Computed values

According to r²SCAN+rVV10, Co(0001) on Na2O(111) (antifluorite structure) has an equilibrium interfacial distance d_0 of 2.80 Å.
According to r²SCAN+rVV10, Au(001) on rhombohedral trifluoride-type AlF3(01−12) has an equilibrium interfacial distance d_0 of 2.00 Å.
According to r²SCAN+rVV10, Au(001) on Li3PO4(110) (lithiophosphate structure) has an equilibrium interfacial distance d_0 of 2.27 Å.
At the r²SCAN+rVV10 level, TiAl(101) on Sr-terminated orthorhombic perovskite-type SrHfO3(101) shows an equilibrium interfacial distance d_0 of 2.47 Å.
At the r²SCAN+rVV10 level, Cu(111) on rock salt-type TiC(110) shows an equilibrium interfacial distance d_0 of 1.81 Å.
According to r²SCAN+rVV10, Bi(0001) on thortveitite-type Y2Si2O7(111) has an equilibrium interfacial distance d_0 of 2.58 Å.
According to r²SCAN+rVV10, NiAl(110) on Al2O3(0001) (corundum type) has an equilibrium interfacial distance d_0 of 1.94 Å.
According to r²SCAN+rVV10, Cu3Au(111) on Si-ended La2SiO5(010) (X1 oxyorthosilicate structure) has an equilibrium interfacial distance d_0 of 1.93 Å.
At the r²SCAN+rVV10 level, Ir(111) on Zr-ended SrZrO3(101) (orthorhombic perovskite structure) shows an equilibrium interfacial distance d_0 of 2.15 Å.
According to r²SCAN+rVV10, Ni(111) on LiF(001) (rock salt structure) has an equilibrium interfacial distance d_0 of 2.60 Å.
At the r²SCAN+rVV10 level, RuAl(110) on HfO2(101) (tetragonal zirconia structure) shows an equilibrium interfacial distance d_0 of 1.53 Å.
According to r²SCAN+rVV10, Cu(111) on YPO4(100) (zircon structure) has an equilibrium interfacial distance d_0 of 2.02 Å.